Computed values

Crystal  Functional  Remark  Crystal density [g/cm3]
beta-tricopper antimonide  r2SCAN meta-GGA  elastically unstable  8.84